{"formula": "AgAsCl", "sg": "P3̄m1", "xc": "r²SCAN+rVV10", "volume [Å³ per atom]": 23.7}